Computed values

crystal, space group, functional, remark, formation enthalpy [eV per atom]
AgLaPt, P4/nmm, BLYP, doubtful: it includes the strain energy of another functional's geometry, -0.9